Calculated properties

PbSi7C2Ge6 [Imm2] by hybrid DFT (HSE06) → volume per atom 18.8 Å³ per atom
YPd [Cmcm], +2.4% uniaxial strain along [010] by DFT (r2SCAN) → volume per atom 22.4 Å³ per atom
Hf8Co2MgAg [I4/mmm] by optPBE-vdW → volume per atom 19.6 Å³ per atom
Ag2InF5 [Immm] by DFT (PBEsol) → volume per atom 14.7 Å³ per atom